Zn2V3MnO8 (R-3m, No. 166), under biaxial strain of +1.5% in the (0001) plane
functional: r2SCAN meta-GGA
spin polarisation near the Fermi level: 99.73 %
largest spin moment on one atom: 3.914 μB

BiVF6 (Fm-3m, No. 225)
functional: v2-sregTM
spin polarisation near the Fermi level: 100 %
largest spin moment on one atom: 1.842 μB

WNi7 (Fm-3m, No. 225), uniaxially strained by +0.8% along [111]
functional: DFT (PBEsol)
remark: doubtful: the run may have ended in a false, metastable or unconverged electronic or spin state
spin polarisation near the Fermi level: -7.02 %
largest spin moment on one atom: 0.133 μB
uniaxial stress, positive in tension: 3.223 GPa

ReCo3 (P6_3/mmc, No. 194)
functional: WC
spin polarisation near the Fermi level: -1.16 %
largest spin moment on one atom: 0.114 μB

V2Sn3S6Se4 (P3m1, No. 156), uniaxially strained by +3% along [11-20]
functional: r²SCAN+D3(BJ)
spin polarisation near the Fermi level: 63.80 %
largest spin moment on one atom: 1.373 μB
energy relative to the unstrained cell: 0.469 meV/atom
uniaxial stress, positive in tension: 2.039 GPa

Sc4ZrFe5 (P4/mmm), at 2 GPa
functional: r2SCAN meta-GGA
spin polarisation near the Fermi level: -57.74 %
largest spin moment on one atom: 2.573 μB

Au2Cu2O3 (I41/amd)
functional: mBEEF
spin polarisation near the Fermi level: -9.06 %

UCoAl (P-62m, No. 189), under biaxial strain of +0.75% in the (0001) plane
functional: DFT (PBEsol)
spin polarisation near the Fermi level: 50.61 %
mean in-plane stress, positive in tension: 1.242 GPa

RuCo4NiPt2 (R-3m, No. 166)
functional: r2SCAN meta-GGA
remark: doubtful
spin polarisation near the Fermi level: -79.43 %

VSnTiS6 (Cm, No. 8)
functional: r²SCAN+D3(BJ)
spin polarisation near the Fermi level: 96.69 %
largest spin moment on one atom: 1.144 μB

Cs2KTiF6 (Fm-3m), -0.75% biaxial strain in the (111) plane
functional: r2SCAN meta-GGA
spin polarisation near the Fermi level: 100 %
largest spin moment on one atom: 0.902 μB
mean in-plane stress, positive in tension: -0.348 GPa

MnCu4Al5 (P4/mmm, No. 123), under biaxial strain of -0.75% in the (100) plane
functional: GAM
spin polarisation near the Fermi level: -18.44 %
largest spin moment on one atom: 2.548 μB

PtCo2Ni2Al5 (R3m)
functional: r2SCAN meta-GGA
remark: doubtful
spin polarisation near the Fermi level: -1.04 %
largest spin moment on one atom: 1.267 μB

Ba2Cu2NiO2Se2 (I4/mmm, No. 139)
functional: MS1
remark: doubtful
spin polarisation near the Fermi level: 12.03 %
largest spin moment on one atom: 0.405 μB

Zr2TaMn3 (P4/mmm, No. 123)
functional: r2SCAN meta-GGA
remark: doubtful
spin polarisation near the Fermi level: -36.46 %

HfFe2Al (P4/mmm, No. 123), P4/mmm configuration, 67% heteroatomic pairs
functional: DFT (PBEsol)
remark: doubtful
spin polarisation near the Fermi level: -35.94 %

Zr2CoAs2 (P63/mmc)
functional: HSE06 hybrid DFT
remark: doubtful
spin polarisation near the Fermi level: -27.54 %

WAgCoCu (F-43m, No. 216)
functional: HSE06 hybrid DFT
spin polarisation near the Fermi level: -26.53 %

BaIrGeO6 (P312)
functional: r2SCAN meta-GGA
spin polarisation near the Fermi level: 79.95 %
largest spin moment on one atom: 1.535 μB

RbTiBr3 (P63/mmc), -2.4% biaxial strain in the (11-20) plane
functional: DFT (PBEsol)
remark: doubtful
spin polarisation near the Fermi level: 70.80 %

Mg5Pd4Fe (P4/mmm, No. 123)
functional: DFT-LDA
spin polarisation near the Fermi level: -25.27 %
largest spin moment on one atom: 2.528 μB

VPt3Se6Te2 (P3m1, No. 156)
functional: DFT-LDA
spin polarisation near the Fermi level: 45.37 %
largest spin moment on one atom: 1.515 μB

EuCa6 (R-3, No. 148)
functional: DFT (PBEsol)
spin polarisation near the Fermi level: 9.68 %
largest spin moment on one atom: 7.122 μB

Ni2Cu4Al (R3m, No. 160), under biaxial strain of -1.6% in the (0001) plane
functional: DFT (PBEsol)
remark: doubtful
spin polarisation near the Fermi level: -20.46 %

RuCl2F6 (R-3)
functional: DFT-LDA
spin polarisation near the Fermi level: 97.91 %
largest spin moment on one atom: 1.625 μB

Tm2PdPtAs2 (P-4m2, No. 115)
functional: DFT (PBEsol)
spin polarisation near the Fermi level: -89.19 %
largest spin moment on one atom: 1.536 μB

CrP2Se6 (R3, No. 146)
functional: r2SCAN meta-GGA
remark: doubtful: the average over energy may be far from the value at the Fermi level itself, and can even change the other way
spin polarisation near the Fermi level: 89.93 %

YZr2Co3 (P4/mmm, No. 123)
functional: EV93
spin polarisation near the Fermi level: 43.09 %

V5MnFe4 (P4/mmm)
functional: DFT (PBEsol)
remark: doubtful
spin polarisation near the Fermi level: 56.84 %

NbMo2Se4Te2 (P-6m2, No. 187)
functional: r²SCAN+D3(BJ)
spin polarisation near the Fermi level: 5.50 %
largest spin moment on one atom: 0.382 μB

CaLa2RhO6 (R-3)
functional: r2SCAN meta-GGA
spin polarisation near the Fermi level: -99.56 %
largest spin moment on one atom: 0.573 μB

Ti4NbCo5 (P4/mmm, No. 123), at a pressure of 4 GPa
functional: r2SCAN meta-GGA
spin polarisation near the Fermi level: 37.60 %